First-principles data

crystal	symmetry	method	atomic volume [Å^3/atom]
CaZnOSe	Pnma, No. 62	DFT-r2SCAN	19